DFT results

We ran r2SCAN+rVV10 on Al(110) slab, initially bare, with N surface coverage of 13.3 atoms per square nanometre (0.90 nm² surface cell) (remark: a rebuilt layer, which a real surface needn't reach; from a provisional projection) and found that its arithmetic mean of the N-Al ICOHP over added N atoms bonded to 3 Al is -6.75 eV and its ICOBI bond index of the N–Al bonds, averaged over added N with Al coordination number 3 is 0.82.